Calculated properties

DFT-PBE gives ordered CdS0.75Se0.25 (P3m1) (under an applied pressure of 2 GPa) a lowest ω_opt(Γ) (< 0 if imaginary) of 28.20 cm^-1.